Calculations on the gas-phase dissociative ionization e⁻ + Rh(acac)(C2H4)2 → Rh(C2H4)2⁺ + acac + 2 e⁻ (acac: acetylacetonato) with ωB97M-V//ωB97X-D3(BJ) (remark: not checked against measurements; a ground state's spin is unsure) yield a thermodynamic threshold energy at 0 K of 10.58 eV.
Calculations on the gas-phase dissociative ionization e⁻ + PCl2(SH) → PCl2⁺ + SH + 2 e⁻ with r2SCAN-D4//ωB97X-D3(BJ) (remark: not checked against measurements) yield a thermodynamic threshold energy at 0 K of 11.23 eV.
With PBE0-D3(BJ)//ωB97X-D3(BJ), we obtain for the gas-phase dissociative ionization e⁻ + GeH2(PMe3) → GeH(PMe3)⁺ + H + 2 e⁻ (remark: not checked against measurements) a thermodynamic threshold energy at 0 K of 8.98 eV.
With r2SCAN-D4//ωB97X-D3(BJ), we obtain for the gas-phase electron-impact dissociative ionization RhH(PF3) + e⁻ → PF3⁺ + RhH + 2e⁻ (remark: not checked against measurements) a thermodynamic threshold energy at 0 K of 13.29 eV.
With PBE0-D3(BJ)//ωB97X-D3(BJ), we obtain for the gas-phase dissociative ionization e⁻ + Ni(MeCp) → Ni⁺ + MeCp + 2 e⁻ (remark: not checked against measurements) a thermodynamic threshold energy at 0 K of 10.38 eV.
With PBE0-D3(BJ)//ωB97X-D3(BJ), we obtain for the gas-phase dissociative ionization e⁻ + GeMe3F → GeMe2F⁺ + CH3 + 2 e⁻ (remark: not checked against measurements) a thermodynamic threshold energy at 0 K of 10.40 eV.
Calculations on the reaction FeH(CO)(g) + e⁻ → Fe(CO)⁺(g) + H⁻(g) + e⁻ with CCSD(T)//ωB97X-D3(BJ) (remark: not checked against measurements) yield a thermodynamic threshold energy at 0 K of 9.20 eV.
With PBE0-D3(BJ)//ωB97X-D3(BJ), we obtain for the gas-phase dissociative ionization e⁻ + SnMe3(NH2) → SnMe2(NH2) + CH3⁺ + 2 e⁻ (remark: not checked against measurements) a thermodynamic threshold energy at 0 K of 12.75 eV.